Calculated properties

| Compound | Space group | Case | Functional | Remark | HSE06 phonon thermal conductivity in the b direction at 300 K from Boltzmann transport theory with one element's mass artificially altered [W m⁻¹ K⁻¹] | κph parallel to c at 300 K from the Peierls–Boltzmann equation at the HSE06 level, with one element assigned a different mass [W m⁻¹ K⁻¹] |
|---|---|---|---|---|---|---|
| manganese platinum oxide (MnPtO4) | P2/m, No. 10 | temperature: 300, mass of: Pt, mass: 55.0 | Boltzmann equation in the hybrid HSE06, with Pt's mass set to 55 | without scattering by spins | 63.51 | 32.50 |